Simulation summary

DFT-HSE06 predicts that C on Si's site next to interstitial Cl in diamond cubic Si in Fd-3m (net spin 1 μB at charge 0 and 0 μB at charge -1, in a metastable form at charge 0) (remark: it has rearranged away from the named sites) has a total mass-weighted distortion ΔQ (0/-1) of 3.38 amu^½ Å and a maximum ionic displacement between the 0 and -1 charge states of 0.51 Å.
DFT-r2SCAN predicts that Mg substituting for Sc (MgSc) in cubic Sc₂O₃ in Ia-3 (Sc site type: 6 × O at mean 2.12 Å, spin polarization 2 μB at q = +1 and 1 μB at q = 0) (remark: the same atoms are lower as another defect; one charge would lose its carrier to a band) has a total mass-weighted distortion ΔQ (+1/0) of 1.41 amu^½ Å and a maximum ionic displacement between the +1 and 0 charge states of 0.12 Å.